Calculated properties

We ran r2SCAN+rVV10 on the reaction O-H* + SiMe3(NMe2) → O-SiMe3* + HNMe2 (first ligand exchange) on α-quartz SiO2(10-10) with 7.6 vicinal silanols per nm² (1.31 nm² surface cell) and found that its zero-point correction to the adsorption energy before reaction is -0.06 eV.
We ran r2SCAN+rVV10 on the etch step (*Ge)(*Si)(*SiH)SiH + HCl(g) → (*Ge)(*SiH)SiHCl + *SiH (HCl breaking the Si-Si back bond; Ge in place of one of the site's Si neighbours) on Si(100)-(2×1):H with one H on each dimer atom (1.18 nm² surface cell) and found that its zero-point correction to the adsorption energy before reaction is 0.03 eV.